Computed values

[DFT-PBEsol] monoclinic Ga2S3, pressure: 8 GPa: softest optical mode frequency at q = 0 (negative if unstable) = 64.44 cm^-1, ε_∞ (isotropic average) = 7.301, mean long-wavelength refractive index = 2.702 [expt.: Ga2S3 (γ, F-43m) at ambient pressure: electronic permittivity = 5.8 (298 K, infrared reflectivity)]